Simulation summary

zinc-blende gallium arsenide in #216, Cr on the Ga site (Cr_Ga), charge 0, spin 3/2, about C3v symmetry, nucleus: As with 4 Ga at 2.45 to 2.46 Å, 6.18 Å from the atom with the most spin, mean of 6 alike; r2SCAN on HSE06 geometries; N↑ − N↓ in the atom's Voronoi cell: -0.016 electrons
corundum (alumina), Os on the Al site (Os_Al), charge +3, spin 1, about C1 symmetry, nucleus: Os with 6 O at 1.83 to 1.96 Å, part of the defect and with the most spin; hybrid DFT (HSE06); N↑ − N↓ in the atom's Voronoi cell: 1.310 electrons; s-projected spin magnetization within the atom's PAW sphere: 0.070 electrons; p-orbital spin population in the atom's PAW sphere: 0.011 electrons; atomic d spin population ρd (PAW sphere): 1.344 electrons; f-orbital spin population in the atom's PAW sphere: -0.017 electrons
wurtzite zinc oxide, Ag–Na defect pair (Ag_Zn–Na_Zn), charge 0, spin 1, about Cs symmetry, nucleus: Ag with 4 O at 2.06 to 2.13 Å, part of the defect and with the most spin; PBEsol on HSE06 geometries; N↑ − N↓ in the atom's Voronoi cell: 0.502 electrons
c-silicon, Co interstitial (Co_i), charge 0, spin 1/2, about D3d symmetry, nucleus: Co with 6 Si at 2.33 Å, part of the defect and with the most spin; hybrid DFT (HSE06) (remark: not HSE06's ground state); N↑ − N↓ in the atom's Voronoi cell: 1.196 electrons; s-projected spin magnetization within the atom's PAW sphere: 0.022 electrons; p-orbital spin population in the atom's PAW sphere: 0.004 electrons; atomic d spin population ρd (PAW sphere): 1.122 electrons
cubic yttrium oxide in #206, Ni on the Y site (Ni_Y), charge 0, spin 1/2, on the Y site with 6 O at a mean 2.28 Å, about Ci symmetry, nucleus: Y with 6 O at 2.23 to 2.34 Å, 3.96 Å from the atom with the most spin, mean of 2 alike; r2SCAN on HSE06 geometries; N↑ − N↓ in the atom's Voronoi cell: 0.000 electrons
zircon-type ZrSiO4, P–vacancy defect pair (P_Si–V_Si), charge 0, spin 1/2, about Cs symmetry, nucleus: Si with 4 O at 1.62 to 1.64 Å, 3.38 Å from the atom with the most spin; DD-PBE0 on HSE06 geometries; N↑ − N↓ in the atom's Voronoi cell: 0.000 electrons
monoclinic zirconia, Li on the Zr site (Li_Zr), charge -2, spin 1/2, about C1 symmetry, nucleus: Zr with 7 O at 2.03 to 2.25 Å, 2.17 Å from the atom with the most spin; r2SCAN on HSE06 geometries (remark: this charge is never the stable one); N↑ − N↓ in the atom's Voronoi cell: -0.015 electrons
ordered Hf0.5Zr0.5O2 in #7, Al–Ti defect pair (Al_Hf–Ti_Hf), polar orthorhombic phase, Hf and Zr in alternate (001) planes, charge 0, spin 1/2, about C1 symmetry, nucleus: Hf with 7 O at 2.05 to 2.30 Å, 3.61 Å from the atom with the most spin; DD-PBE0 on HSE06 geometries (remark: a lower, rearranged state exists); N↑ − N↓ in the atom's Voronoi cell: 0.000 electrons
4H-silicon carbide, Al–B defect pair (Al_Si–B_C), 4H polytype, charge -1, spin 1/2, on the hexagonal site of Si and the quasi-cubic site of C, about Cs symmetry, nucleus: C with 4 Si at 1.88 to 1.90 Å, 2.99 Å from the atom with the most spin; r2SCAN on HSE06 geometries; N↑ − N↓ in the atom's Voronoi cell: 0.039 electrons
alpha-quartz silica in #154, Ge–Na defect pair (Ge_Si–Na_i), charge 0, spin 1/2, about C1 symmetry, nucleus: Si with 4 O at 1.60 to 1.63 Å, 3.06 Å from the atom with the most spin; hybrid DFT (HSE06) (remark: this charge is never the stable one); N↑ − N↓ in the atom's Voronoi cell: 0.002 electrons; s-projected spin magnetization within the atom's PAW sphere: -0.001 electrons; p-orbital spin population in the atom's PAW sphere: -0.001 electrons; atomic d spin population ρd (PAW sphere): 0.001 electrons
monoclinic hafnium oxide in #14, Ba–vacancy defect pair (Ba_Hf–V_O), charge -3, spin 1/2, on the O site with 3 Hf at a mean 2.08 Å, about C1 symmetry, nucleus: Hf with 7 O at 2.05 to 2.24 Å, 3.49 Å from the atom with the most spin; DD-PBE0 on HSE06 geometries; N↑ − N↓ in the atom's Voronoi cell: 0.006 electrons
rutile titanium dioxide, Ni on the Ti site (Ni_Ti), charge -2, spin 1, about D2h symmetry, nucleus: Ti with 6 O at 1.87 to 2.00 Å, 3.54 Å from the atom with the most spin, mean of 4 alike; hybrid DFT (HSE06); N↑ − N↓ in the atom's Voronoi cell: 0.009 electrons; atomic d spin population ρd (PAW sphere): 0.009 electrons